At the LDA level, K3AuSeS in R3c, #161 shows a volume of 30.6 Å³ per atom.
According to MACE-MPA-0 (machine-learned potential), Ta2Nb5 in R-3m, #166 has a bulk modulus of 172 GPa.
At the HSE level, YPt5Al2 in I4/mmm, #139 shows an energy of formation of -1.26 eV per atom.
According to GFN1-xTB (tight binding), alpha-elemental tin (biaxial ε_∥ = +0.5%, (110) plane) has a lowest optical phonon at the zone centre (negative if imaginary) of 211.6 cm⁻¹.
At the MACE-MPA-0 (machine-learned potential) level, CaYSeS in R3m, #160 (remark: without LO-TO splitting) shows a top optical phonon of 242 cm⁻¹.
According to r²SCAN, GaAl2N2P in P3m1, #156 (-2.25% axial strain in the [11-20] direction) has a density of states within about 0.2 eV of the Fermi level of 0.065 states/eV per atom, an energy relative to the unstrained cell of 4.012 meV/atom and a uniaxial stress, positive in tension of -4.333 GPa.
According to HSE12s, GdAgO2 in R-3m, #166 has a net moment of 1.75 μB per atom.
At the r²SCAN level, NaLiV2S4 in P-3m1, #164 (at the lattice parameters of NaLiTa2S4) shows a calculated band gap of 0.27 eV.
At the DD-r2SCANH level, BaTiV2O8 in P-3m1 shows a calculated band gap of 4.76 eV.
According to r²SCAN, elpasolite-type Rb2NaAlF6 has a volume of 14.1 Å³ per atom.
At the r²SCAN level, ZrAgAl in P-6m2 (-0.75% uniaxial strain along [0001]) shows a lowest optical phonon at the zone centre (negative if imaginary) of 109.8 cm⁻¹.
According to GGA-PBEsol, ZnCd3C4N8 in R-3m, #166 has an elastic constant C33 of 290.4 GPa, an elastic constant C44 of 10.95 GPa, a highest zone-centre vibration of the computed cell of 2059 cm⁻¹, an energy of mixing from CdCN2 and ZnCN2 in the R-3m structure of 12.53 meV/atom, a Poisson's ratio (Hill average) of 0.385 and a longitudinal speed of sound in a polycrystal of 5.402 km/s.
According to HSE, KB3S5 in P1, #1 (-2.4% axial strain in the [010] direction) has a volume of 21.1 Å³ per atom.
According to r²SCAN, VPd2 in Immm (remark: without LO-TO splitting) has a top optical phonon of 227 cm⁻¹.
At the HSE level, Ba2Sc2O5 in P4/mmm, #123 (at a pressure of 6 GPa) shows a lattice constant a of 4.082 Å, a lattice constant c of 8.042 Å, a density of 5.510 g/cm³, a mean distance to the nearest neighbour of 2.185 Å, a shortest distance from Ba to its first shell of neighbours of 2.697 Å and a longest distance from Ba to its first shell of neighbours of 3.044 Å.
According to r²SCAN, Sr2B2S5 in P1 has an energy of formation of -1.38 eV per atom.